DFT results

CsPd2Hg (R-3m) was studied in r2SCAN, where its field gradient Vzz (Pd) equals 3.92 ×10²¹ V/m². A sulfur-for-oxygen substitution in orthorhombic vanadia (Pmmn) (at (0.25, 0.1, 0.49), Wyckoff 4e, for the growth condition that minimizes the defect's E_f) was studied in r2SCAN+rVV10 with HSE06 band edges (remark: further charges may be stable), where its formation energy with Fermi level at valence band top (charge +2) equals -0.18 eV. Within r2SCAN with HSE06 band edges, a niobium-for-hafnium substitution in α-NaFeO2-type SrHfN2 (R-3m) (in the growth limit that most favours this defect) (remark: further charges may be stable) is found to have a formation energy with Fermi level in mid gap of -0.17 eV. Within r2SCAN+rVV10 with HSE06 band edges, fluorine on the oxygen site in TeOF2 (P2_1) (Wyckoff 2a (0.2, 0.54, 0.94), at the chemical potential limit that most favors the defect) (remark: further charges may be stable) is found to have a formation energy with Fermi level in mid gap of 0.52 eV. HgZn(SeCN)4 (I-4) was studied in r2SCAN, where its field gradient Vzz (C) equals -3.83 ×10²¹ V/m². Ti3RuPd2 (P4/mmm) was studied in r2SCAN, where its Neel temperature equals 147 K and its Curie Weiss temperature equals 229 K. Within r2SCAN with spin–orbit coupling, the sodium iron rhenium oxide Na2FeReO6 (R-3) is found to have an orbital moments (spins along [1 0.86 −0.26], Fe) of 0.019 μB and an orbital moments (spins along [−0.44 1 0.07], Fe) of 0.019 μB. Within r2SCAN, the lutetium copper oxide Lu3CuO6 (P-1) is found to have a hole polaron mass of 4.3 m_e. YAgCr2O8 (I-4m2) was studied in r2SCAN, where its rms displacement at 298 K (O, c) equals 0.109 Å and its rms displacement at 298 K (O, perpendicular to c) equals 0.129 Å. Within r2SCAN+rVV10 with HSE06 band edges, a HfMo2 (110) [Fd-3m]/BiAlO3 (11-20) [R3c] stack (remark: this method failed a lab check: a barrier's change between two metals on one substrate) is found to have an electron barrier of 0.51 eV. the zinc tin oxide ZnSnO2 (C2/m) was studied in r2SCAN with spin–orbit coupling, where its undoped carriers of each sign (900 K) equals 2.2e+15 per cm³. Interstitial Cd in HgCdO2 (R-3m) was studied in r2SCAN with HSE06 band edges (remark: further charges may be stable), where its transition level below conduction band (+2/+1) equals 0.20 eV. RhAs2O6 (C2/m) was studied in r2SCAN, where its distance to the next valence band of its spin equals 0.32 eV. Within r2SCAN, LaScPt2Zn2 (P-3m1) is found to have a field gradient Vzz (Pt) of 28.5 ×10²¹ V/m² and a field gradient's asymmetry (Pt) of 0.00. Within r2SCAN with spin–orbit coupling, CrNiPd4 intermetallic (C2/m) is found to have an orbital moments (spins along [0.25 1 −0.02], Cr) of 0.016 μB, an orbital moments (spins along [0.25 1 −0.02], Ni) of 0.075 μB, an orbital moments (spins along [−0.76 1 −0.36], Cr) of 0.015 μB and an orbital moments (spins along [−0.76 1 −0.36], Ni) of 0.075 μB. Within r2SCAN, La(SO4)Cl (P2_1/c) (absolute temperature 300 K) is found to have a lattice thermal conductivity (a) of 1.1 W/(m K), a lattice thermal conductivity (b) of 1.0 W/(m K) and a lattice thermal conductivity (c) of 0.91 W/(m K). R-manganese(IV) oxide was studied in r2SCAN, where its Neel temperature equals 77 K, its mean field temperature equals 186 K, its Curie Weiss temperature equals -176 K, its magnon bandwidth equals 37 meV, its fastest magnon speed equals 8.7 km/s and its slowest magnon speed equals 1.7 km/s. Experimentally, MnO2 (phase not stated) has a Curie-Weiss temperature of -480 K. Experimentally, MnO2 (pyrolusite (beta, rutile type), P42/mnm) has a Néel temperature of 92 K (helical antiferromagnetic structure). KNp2I6 (P-31m) was studied in HSE06, where its calculated band gap equals 0.53 eV. C on Ga's site in RuGa2 (Fddd) was studied in HSE06 (remark: further charges may be stable), where its transition level above valence band (+1/-1) equals 0.12 eV and its transition level below conduction band (+1/-1) equals 0.46 eV. the hafnium zirconium selenide HfZr3Se8 (R-3m) was studied in r2SCAN+rVV10 and r2SCAN, where its electron polaron mass equals 0.65 m_e. the vanadium rhodium silicide V2Rh3Si (Cmmm) was studied in r2SCAN with spin–orbit coupling, where its magnetic anisotropy constant equals 0.041 MJ/m³ and its magnetic anisotropy energy equals 0.014 meV per magnetic atom. SrYAuSe3 (C2/m) was studied in r2SCAN+rVV10, where its field gradient Vzz (Au) equals 12.2 ×10²¹ V/m², its field gradient's asymmetry (Au) equals 0.21, its quadrupole coupling size (Au) equals 161 MHz and its highest NQR line (Au) equals 81.0 MHz. Within r2SCAN+rVV10, InSe/GeBi2Te4 bilayer is found to have an interface dipole of 0.028 eV. Within r2SCAN, TiIrZn2 intermetallic (Pmmn) is found to have a field gradient Vzz (Ir) of -5.21 ×10²¹ V/m² and a field gradient's asymmetry (Ir) of 0.61.